{"formula": "SiO2 on Si0.75Ge0.25(001) coherently strained to Si", "case": "Si dangling bond (backed by two Si and one Ge, a centre of the Pb family) with added Cl near the interface, 0.9 Å into the Si0.75Ge0.25 from interface 1", "xc": "HSE", "remark": "one site in one model; the site was built around H, so may be tight; a lower structure may be missing; not checked against measurements", "E_pass (vs. Cl2 molecules, EF at Si0.75Ge0.25 midgap, exothermic if negative) [eV]": -2.51, "energy of passivation by HCl with release of 1/2 H2 (exothermic if negative), Fermi level at mid-gap of Si0.75Ge0.25 [eV]": -1.53}
{"formula": "Ge dangling bond (backed by two Ge and one Si) with added Cl near the interface of SiO2 on relaxed Si0.25Ge0.75(001)", "case": "0.5 Å into the Si0.25Ge0.75 from interface 2", "xc": "HSE", "remark": "one site in one model; the site was built around H, so may be tight; a lower structure may be missing; not checked against measurements", "E_pass (vs. Cl2 molecules, EF at Si0.25Ge0.75 midgap, exothermic if negative) [eV]": -1.56, "energy of passivation by HCl with release of 1/2 H2 (exothermic if negative), Fermi level at mid-gap of Si0.25Ge0.75 [eV]": -0.58}